We ran LDA on a neutral Zn-on-Cd antisite in CdZnSe2 (P-4m2) (32-atom cell, from the pure elements) (remark: doubtful: it includes the strain energy of another functional's geometry) and found that its defect formation enthalpy ΔHf is -0.19 eV.

We ran PBE on a neutral missing Ge atom (v_Ge) in rhombohedral Si₂GeSn (R3m) (28 atoms per supercell, pure elements as reference) and found that its defect formation enthalpy ΔHf is 1.02 eV.

When neutral antisite Cu on the S sublattice (Cu_S) in lautite (CuAsS) (24 atoms per supercell, pure elements as reference) is calculated with optB88-vdW (remark: doubtful: it includes the strain energy of another functional's geometry), the defect formation enthalpy ΔHf is 2.89 eV.

We ran MS2 on a neutral missing Ge atom (v_Ge) (site 2 of 3) in monoclinic SiGe (C2/m) (36-atom host supercell, Ge-rich regime) (remark: doubtful: it includes the strain energy of another functional's geometry) and found that its defect formation enthalpy ΔHf is 3.79 eV.

We ran PBE+D3 on a neutral missing O atom (v_O) (site 2 of 3) in orthorhombic ZnMg₃O₄ (Pmmm) (32 atoms per supercell, pure elements as reference) (remark: doubtful: it includes the strain energy of another functional's geometry) and found that its defect formation enthalpy ΔHf is 5.76 eV.

We ran SevenNet-0 (machine-learned potential) on a neutral F interstitial defect (Fᵢ) in cubic Ge₃N₄ (I4̄3d) (28-atom host supercell, Ge-rich regime) and found that its defect formation enthalpy ΔHf is 1.28 eV.

When a neutral missing Ga atom (v_Ga) (4-fold site) in inverse spinel Ga₂MgO₄ (Imma) (28 atoms per supercell, pure elements as reference) is calculated with r2SCAN, the defect formation enthalpy ΔHf is 10.31 eV.

When neutral antisite P on the Al sublattice (P_Al) in rhombohedral Al₂NP (R3̄m) (28 atoms per supercell, pure elements as reference) is calculated with TPSS (remark: doubtful: it includes the strain energy of another functional's geometry), the defect formation enthalpy ΔHf is 0.43 eV.